Simulation summary

Formula & Symmetry & System & Method & Remark & Result \\
\hline
wurtzite GaN & #186 & Al interstitial (Al_i), in the lowest-energy configuration along its migration path & DFT (PBEsol) & not checked against measurements & lowest of the three principal elastic dipole components, charge +3, Fermi level pinned to the VBM (positive = lattice dilation) 8.4 eV; elastic dipole P_mid (intermediate eigenvalue, positive for outward expansion of the crystal), charge +3, EF = VBM 19.2 eV; P1 in the +3 charge state for EF = Ev (elastic dipole principal values ordered P1 ≥ P2 ≥ P3, positive for dilatation of the crystal) 19.2 eV \\
4H-SiC & - & Mo substituting for Si (Mo_Si), ground-state configuration in each charge state & DFT (r2SCAN) & not checked against measurements & lowest of the three principal elastic dipole components, charge +1, Fermi level pinned to the VBM (positive = lattice dilation) 2.5 eV; elastic dipole P_mid (intermediate eigenvalue, positive for outward expansion of the crystal), charge +1, EF = VBM 10.7 eV; P1 in the +1 charge state for EF = Ev (elastic dipole principal values ordered P1 ≥ P2 ≥ P3, positive for dilatation of the crystal) 13.0 eV \\
monoclinic HfO2 & - & Ti substituting for Hf adjacent to an O self-interstitial (Ti_Hf–O_i), ground-state configuration in each charge state & DFT (r2SCAN) & not checked against measurements & minimum principal component of the elastic dipole tensor for q = 0 (positive = expansive) -7.6 eV; median of the three elastic dipole tensor eigenvalues for the defect with charge 0 (positive when the crystal tends to expand) -3.4 eV; elastic dipole tensor, max. principal value (q = 0, > 0 for expansion) -0.6 eV \\
theta-Al2O3 & #12 & F substituting for O adjacent to N substituting for O (F_O–N_O), ground-state configuration in each charge state & DFT (r2SCAN) & the supercell may bias an open shell's anisotropy; not checked against measurements & lowest of the three principal elastic dipole components, charge +1, Fermi level pinned to the VBM (positive = lattice dilation) 2.0 eV; elastic dipole P_mid (intermediate eigenvalue, positive for outward expansion of the crystal), charge +1, EF = VBM 4.8 eV; P1 in the +1 charge state for EF = Ev (elastic dipole principal values ordered P1 ≥ P2 ≥ P3, positive for dilatation of the crystal) 8.1 eV \\
wurtzite AlN & - & Hf substituting for Al adjacent to O substituting for N (Hf_Al–O_N), ground-state configuration in each charge state & DD-r2SCAN & not checked against measurements & lowest of the three principal elastic dipole components, charge +1, Fermi level pinned to the VBM (positive = lattice dilation) 7.9 eV; elastic dipole P_mid (intermediate eigenvalue, positive for outward expansion of the crystal), charge +1, EF = VBM 10.0 eV; P1 in the +1 charge state for EF = Ev (elastic dipole principal values ordered P1 ≥ P2 ≥ P3, positive for dilatation of the crystal) 15.7 eV \\
diamond cubic Si & Fd-3m & Al on Si's site next to interstitial Na, in its lowest form at each charge & hybrid DFT (HSE06) & - & minimum principal component of the elastic dipole tensor for q = 0 (positive = expansive) 11.1 eV; median of the three elastic dipole tensor eigenvalues for the defect with charge 0 (positive when the crystal tends to expand) 11.1 eV; elastic dipole tensor, max. principal value (q = 0, > 0 for expansion) 12.3 eV \\